Crystal & Symmetry & Case & Theory & Remark & DOS near E$_{F}$ (about ±0.2 eV) [states/eV per atom] \\
\hline
1T-PdTe$_{2}$ & - & - & WC & - & 0.499 \\
FeNiB2 & Pmn21 & (100) surface, 4.6 Å film & GGA-PBE & doubtful & 0.518 \\
TaMoCN & P-6m2 & (11-20) surface, 7.3 Å film & GGA-PBEsol & - & 0.507 \\
NaCl-type ThN(001) surface & - & 7.7 Å thick film & r²SCAN+rVV10 & - & 0.347 \\
MgAg$_{2}$(110) surface & C2/m & 11.9 Å thick film & DFT-LDA & doubtful & 0.381 \\
CSi$_{3}$(11-20) surface & R3m & 6.6 Å thick film & GGA-PBEsol & - & 0.335 \\
In & - & (001)-oriented film, about 13 Å thick, with aluminum in place of the outermost indium & GGA-PBE & doubtful & 0.469 \\
LaCo$_{2}$Ge$_{2}$(101) surface & I4/mmm & 3.8 Å thick film & revPBE & - & 0.511 \\
TiTaNb2C4 & P4mm & (110) surface, 11.1 Å film & DFT-LDA & - & 0.405 \\
rock-salt ZrN(001) surface & Fm-3m & 9.1 Å thick film & GGA-PBE & - & 0.437 \\
TaTiSi$_{2}$ & - & (100)-oriented film, film thickness ~10 Å, plane indexed on the ordered lattice, Nb replacing the outermost Ti atoms & PBE+rVV10L & - & 0.642 \\
ordered Sn$_{0.5}$Ge$_{0.5}$ & P6$_{3}$/mmc & - & GGA-PBEsol & - & 0.495 \\